Simulation summary

We ran harmonic transition-state theory on RPBE//rev-vdW-DF2 on the dissociation of adsorbed C<sub>2</sub>H<sub>2</sub> into adsorbed CHC and H on Al/Ni-terminated NiAl(110) with 3.2 preadsorbed I atoms per nm² (0.94 nm² cell) (remark: the barrier may be too high, as the path starts above the reactants' lowest state) and found that its log10 of the forward rate constant in s⁻¹ (200 °C) is -3.1, its log10 of the forward rate constant in s⁻¹ (300 °C) is -0.2, its log10 of the forward rate constant in s⁻¹ (400 °C) is 1.9 and its log10 of the backward rate constant in s⁻¹ (300 °C, per site at unit coverages) is 4.2.
When the surface reaction cyclo[C(C)CHCHCHCH](ads) → cyclo[C(C)CCHCHCH](ads) + H(ads) on Ir(111) is calculated with harmonic transition-state theory on r2SCAN+rVV10//rev-vdW-DF2 (remark: the same calculation in rev-vdW-DF2 missed its lab check on barriers), the log10 of the forward rate constant in s⁻¹ (200 °C) is 4.2, the log10 of the forward rate constant in s⁻¹ (300 °C) is 5.9, the log10 of the forward rate constant in s⁻¹ (400 °C) is 7.1 and the log10 of the backward rate constant in s⁻¹ (300 °C, per site at unit coverages) is 7.1.
When the elementary step CH<sub>3</sub>CHCH* + * → CH<sub>3</sub>CCH* + H* on Ru(10-11) is calculated with harmonic transition-state theory on RPBE//rev-vdW-DF2, the log10 of the forward rate constant in s⁻¹ (200 °C) is 10.8, the log10 of the forward rate constant in s⁻¹ (300 °C) is 11.2, the log10 of the forward rate constant in s⁻¹ (400 °C) is 11.5 and the log10 of the backward rate constant in s⁻¹ (300 °C, per site at unit coverages) is 5.8.
We ran harmonic transition-state theory on r2SCAN+rVV10//rev-vdW-DF2 on the reaction MoCp2* → Mo(cyclo[CCHCHCHCH])(Cp)* + H* on Mo(110) (remark: the same calculation in rev-vdW-DF2 missed its lab check on barriers) and found that its log10 of the forward rate constant in s⁻¹ (200 °C) is 5.1, its log10 of the forward rate constant in s⁻¹ (300 °C) is 6.5, its log10 of the forward rate constant in s⁻¹ (400 °C) is 7.5 and its log10 of the backward rate constant in s⁻¹ (300 °C, per site at unit coverages) is -0.2.